Simulation summary

| compound | system | functional | remark | result |
|---|---|---|---|---|
| (0001) surface of β-Si<sub>3</sub>N<sub>4</sub> with NH<sub>2</sub> and NH coverages of 6.0 and 6.0 nm⁻² | O atom (in C6O6W; bonded to C; 4.3 Å above the adsorbate-free surface's top heavy atom; one of 4 alike) of reacted W(CO)6 (turned into C6H2NO6W (with NH2 from the slab, on Si)), coverage 0.67 per nm² | PBEsol ΔSCF on r2SCAN+rVV10 geometries | its lab check passed, but had no case like this; other products may be lower | core-level O 1s binding energy (from the vacuum level of the adsorbate-free surface, calibrated to one measured line) 537.20 eV |
| amorphous SiO<sub>2</sub> bearing 4.1 OH groups per square nanometer | O atom (in ClHHfO; bonded to H and Hf) of the adsorbed product of the step (O)2HfCl2* + H2O → (O)2HfCl(OH)* + HCl (earlier: HfCl4 binds at O-H and loses Cl as HCl, then the grafted group loses Cl as HCl to another O-H), coverage 0.69 per nm² | HSE06 ΔSCF on r2SCAN+rVV10 geometries | its lab check passed, but had no case like this; one small patch, and a learned potential made the glass; the surface is metastable, as it has a lower form; the product may have lower forms | core-level O 1s binding energy (from the vacuum level of the adsorbate-free surface, calibrated to one measured line) 537.92 eV; core-level O 1s binding-energy shift (relative to the substrate's own line) -0.25 eV |
| amorphous HfO<sub>2</sub> bearing 6.7 OH groups per square nanometer | surface O atom (bonded to Hf, and to Si of the adsorbate; accepting an H bond from O; 1.1 Å below the adsorbate-free surface's top heavy atom) beside reacted Si2Cl6 (split into Cl5Si2 (on O) and Cl (with no bond to the surface)), coverage 0.84 per nm² | r2SCAN ΔSCF on r2SCAN+rVV10 geometries | its lab check passed, but had no case like this; one small patch, and a learned potential made the glass; other products may be lower | core-level O 1s binding energy (from the vacuum level of the adsorbate-free surface, calibrated to one measured line) 535.65 eV; core-level O 1s binding-energy shift (relative to the substrate's own line) 1.30 eV; initial-state part of the O 1s shift (relative to the substrate's own line) 0.73 eV; final-state (screening) part of the O 1s shift (relative to the substrate's own line) 0.57 eV |
| 2×1-reconstructed Si(100) slab with both atoms of every dimer singly H-terminated | O atom (in C3H6O2; bonded to C, and to Si of the surface) of reacted EtCOOH (inserted into a surface Si-Si bond), coverage 0.85 per nm² | PBEsol ΔSCF on r2SCAN+rVV10 geometries | other products may be lower | core-level O 1s binding energy (from the vacuum level of the adsorbate-free surface, calibrated to one measured line) 536.43 eV |